Calculated properties

Crystal; Space group; Case; Method; Result
monoclinic Ag7Cu3; C2/m; -; r2SCAN; density of electronic states g(E) within roughly 0.2 eV on either side of the Fermi level 0.259 states/eV per atom
orthorhombic CrAg5; Cmmm; -; PBEsol; "density of electronic states g(E) within roughly 0.2 eV on either side of the Fermi level 0.360 states/eV per atom; spin polarization around the Fermi energy -9.75 %; highest spin moment of any atom 3.471 μ_B"
tetragonal dichromium boride (Cr2B); I4/mcm; +2% equibiaxial strain in (001); r²SCAN+rVV10; "density of electronic states g(E) within roughly 0.2 eV on either side of the Fermi level 0.808 states/eV per atom; E_strained − E_unstrained 12.88 meV per atom; avg. in-plane stress (+ = tension) 10.58 GPa"
rhombohedral HfCoNiSi3; R3m; +1% equibiaxial strain in (0001); SCAN; density of electronic states g(E) within roughly 0.2 eV on either side of the Fermi level 0.334 states/eV per atom
tetragonal Fe4IrGa5; P4/mmm; -; MS-B86bl; "density of electronic states g(E) within roughly 0.2 eV on either side of the Fermi level 0.653 states/eV per atom; spin polarization around the Fermi energy -54.26 %; highest spin moment of any atom 1.073 μ_B"
tetragonal Fe2Ni5Zn; I4/mmm; -; r2SCAN; "density of electronic states g(E) within roughly 0.2 eV on either side of the Fermi level 0.678 states/eV per atom; spin polarization around the Fermi energy -51.92 %; highest spin moment of any atom 2.966 μ_B"
tetragonal PbGe9; I-4m2; +0.5% equibiaxial strain in (100); GFN1-xTB (tight binding); "density of electronic states g(E) within roughly 0.2 eV on either side of the Fermi level 0.084 states/eV per atom; E_strained − E_unstrained 0.415 meV per atom; avg. in-plane stress (+ = tension) 0.498 GPa"
orthorhombic Co2Te; Cmcm; -; r²SCAN+rVV10; "density of electronic states g(E) within roughly 0.2 eV on either side of the Fermi level 0.736 states/eV per atom; spin polarization around the Fermi energy -32.97 %; highest spin moment of any atom 1.731 μ_B"
tetragonal Y2OsPt3Si4; P-4m2; +1.2% equibiaxial strain in (001); vdW-DF; density of electronic states g(E) within roughly 0.2 eV on either side of the Fermi level 0.310 states/eV per atom
Ni3Tl2Se2; R-3m; -; PBEsol; density of electronic states g(E) within roughly 0.2 eV on either side of the Fermi level 0.664 states/eV per atom
orthorhombic Cu2SnTe3; Imm2; (010) in-plane biaxial strain of +1.5%, no out-of-plane cell relaxation; r²SCAN+SOC; "density of electronic states g(E) within roughly 0.2 eV on either side of the Fermi level 0.106 states/eV per atom; E_strained − E_unstrained 4.657 meV per atom; avg. in-plane stress (+ = tension) 1.654 GPa"
tetragonal VCu; P4/mmm; keeping the VNi lattice; r2SCAN; "density of electronic states g(E) within roughly 0.2 eV on either side of the Fermi level 1.008 states/eV per atom; ⟨v_F⟩ 4.076 10⁵ m/s"
rhombohedral Sn3Te4; R-3m; +0.75% equibiaxial strain in (0001); r²SCAN+rVV10; "density of electronic states g(E) within roughly 0.2 eV on either side of the Fermi level 0.205 states/eV per atom; E_strained − E_unstrained 0.940 meV per atom; avg. in-plane stress (+ = tension) 0.618 GPa"
tetragonal Sc3CuO; P4/mbm; -; r2SCAN; density of electronic states g(E) within roughly 0.2 eV on either side of the Fermi level 0.674 states/eV per atom
alpha-molybdenum monoboride; -; +3% strain along the [001] axis, no transverse cell relaxation; HSE06; "density of electronic states g(E) within roughly 0.2 eV on either side of the Fermi level 0.273 states/eV per atom; E_strained − E_unstrained 16.21 meV per atom; σ (uniaxial, tension positive) 16.47 GPa"
cubic HgCu7; Fm-3m; -; r2SCAN; "density of electronic states g(E) within roughly 0.2 eV on either side of the Fermi level 0.297 states/eV per atom; G_VRH 36.63 GPa; VRH-averaged elastic modulus E 101.4 GPa; elastic stiffness c11 168.5 GPa; elastic stiffness c12 135.5 GPa; elastic stiffness c44 62.01 GPa"